DFT results

HSE06 predicts that an interstitial Cu atom next to Al replacing Si in quartz (silica) (P3₂21) (charge -1, spin 1/2, about C2 symmetry, nucleus: O with 1 Si at 1.60 Å, 1 Al at 1.75 Å and 1 Cu at 2.07 Å, 2.07 Å from the atom with the most spin, mean of 2 alike) (remark: this charge is never the stable one) has a principal ¹⁷O hyperfine value (smallest in size) of -15.3 MHz, a principal ¹⁷O hyperfine value (middle in size) of -15.4 MHz, a principal ¹⁷O hyperfine value (largest in size) of -21.6 MHz and a core-polarization part of the isotropic ¹⁷O hyperfine coupling of 1.15 MHz.